We ran PET-MAD-S 1.6+D3(BJ) (machine-learned potential) on Mg5 Se6 Te2 Zn3 (P1, no. 1) (P1 ordered phase, 54% dissimilar pairs) and found that its energy difference ΔE with respect to the P1 arrangement having 58% dissimilar-atom pairs is 14.56 meV/atom.